1. noncrystalline SiO2 with a mixed termination of Me3SiO (2.1 per nm²) and OH (2.1 per nm²), etch step (*O)3Si(OSi(CH3)3) + HF(g) + H2O(g) → (*O)2SiF(OSi(CH3)3) + *OH + H2O(g) (HF breaking the Si-O back bond, with H2O as the proton's relay), at the Si that starts bonded to O at 1.59, O at 1.61, O at 1.65 and O at 1.65 Å, whose 1.61 Å bond breaks, 1.45 nm² cell: HSE06-D3(BJ)//r2SCAN+rVV10 with a CCSD(T) cluster correction (remark: r2SCAN+rVV10 missed its lab check on barriers; a better way to the gas may need less; one patch of a glass that a learned potential made; one site of one small amorphous model; the saddle covers only part of the step) overall barrier (largest rise from any state to a later one, desorption included) 1.16 eV